{"compound": "LaAlO₃ with an amorphous structure", "system": "one Ar atom, at one cell's bottleneck, in a ring of 1 Al, 4 La and 5 O atoms, centred 1.65 Å from the nearest atom of the undisturbed glass, closest contact Ar to O 2.60 Å, at the transition state", "method": "r2SCAN+rVV10", "remark": "a learned potential made the glass; bonds of the glass change", "Bader charge of Ar [e]": -0.04, "largest displacement of an atom of the glass [Å]": 2.57, "strain energy of the glass [eV]": 1.94, "strain energy that stays once the gas is removed [eV]": 1.12}
{"compound": "Ti₂AlC", "space_group": "#194", "system": "Ar trapped at a vacancy of Al, Ar next to 6 Ti and 6 Al", "method": "r²SCAN", "Bader charge of Ar [e]": -0.27, "Bader volume of Ar [Å³]": 19.3}
{"compound": "excess argon atom in a-Ru₅₀Ta₅₀", "system": "in one cell, at the highest saddle of the easiest endless path, with nearby atoms Ru 2.32, Ta 2.34, Ru 2.39, Ta 2.70 Å away", "method": "r²SCAN", "remark": "a learned potential made the glass", "Bader charge of Ar [e]": -0.27, "rough partial volume of Ar [Å³]": 25.4, "largest displacement of a host atom (one of Ru) [Å]": 1.53}
{"compound": "ruthenium dioxide", "space_group": "#136", "system": "Arᵢ diffusion, at the highest saddle for diffusion along [001], Ar next to 6 O and 6 Ru", "method": "r²SCAN", "remark": "run without spin, though r2SCAN would give the crystal moments", "Bader charge of Ar [e]": 0.02, "Bader volume of Ar [Å³]": 12.6}